First-principles data

## rearranged form of fluorinated β-Ga2O3(010), with terminal F and bridging F, recoil ejection of O from the surface, kick along the outward normal to the O atom, which has 3 O-Ga bonds to the surface and lies 1.75 Å below the highest atom, 1.37 nm² cell at 0 K, one trajectory after a recoil of 9.664 eV
r2SCAN molecular dynamics results
rise of the O (at 74.83 fs): 3.56 Å
rise of the O (at 95.83 fs): 4.02 Å

## fluorinated bixbyite Y2O3(111), with 9.3 F per nm², recoil ejection of O from the surface, kick along the outward normal to the O atom, which has 3 O-Y bonds to the surface and lies 0.35 Å below the highest atom, 1.94 nm² cell at 0 K, one trajectory after a recoil of 10.97 eV
r2SCAN molecular dynamics results
rise of the O (at 4.75 fs): 0.54 Å
rise of the O (at 9.96 fs): 1.07 Å
rise of the O (at 15.02 fs): 1.51 Å
rise of the O (at 22.42 fs): 2.04 Å
rise of the O (at 31.33 fs): 2.57 Å
rise of the O (at 39.61 fs): 3.01 Å